First-principles data

- MgNi2H3 (I4/mmm, No. 139): r2SCAN meta-GGA volume per atom 7.7 A^3/atom
- CoTi2WN5 (Cm): r2SCAN meta-GGA volume per atom 10.2 A^3/atom
- NbMoMn4InSn (P4/mmm, No. 123): r2SCAN meta-GGA calculated band-gap energy 0.00 eV
- RbVP2O7 (P21/c, No. 14): r²SCAN+U (remark: the magnetic order is undecided) highest magnetic moment on any atom 1.54 μ_B, magnetization 0.15 T
- SrC2 (I4/mcm, No. 140): r2SCAN meta-GGA total magnetic moment per atom 0.00 Bohr magnetons per atom
- LuCoC (P42/mmc, No. 131): r2SCAN meta-GGA crystallographic density D_x 9.55 g cm⁻³, ΔE vs. competing phases -31 meV/atom, DOS at the Fermi level 0.34 per eV per atom
- CuWO3 (P-4), no spin: r2SCAN meta-GGA formation energy per atom -1.72 eV per atom
- AlSiNSeF2 (P21/c, No. 14): r²SCAN+rVV10 formation energy per atom -2.23 eV per atom
- Zn3MoO6 (Pna21, No. 33): r²SCAN+rVV10 total magnetic moment per atom 0.00 Bohr magnetons per atom
- VCrAl (I4mm, No. 107): r2SCAN meta-GGA volume per atom 14.0 A^3/atom
- ZnCo3Sb4O14 (P63), transition: Néel: HSE06 fit to orders paramagnetic Curie temperature θ_p by energy-mapping analysis with HSE06 -36 K
- Co3Pt2Cu3 (P4mm): r2SCAN meta-GGA crystallographic density D_x 12.66 g cm⁻³, ΔE vs. competing phases 62 meV/atom, cohesive energy 4.73 eV per atom, DOS at the Fermi level 0.56 per eV per atom
- Sc2Fe (P-1, No. 2): r2SCAN meta-GGA volume per atom 19.8 A^3/atom
- Cu8NiTa10F60 (Im-3m): r²SCAN+U (remark: the magnetic order is undecided) total magnetic moment per atom 0.03 Bohr magnetons per atom
- MnWSiS6 (P21/c): r²SCAN+rVV10 volume per atom 21.1 A^3/atom
- KLaSi (Cmcm, No. 63): r2SCAN meta-GGA formation energy per atom -0.40 eV per atom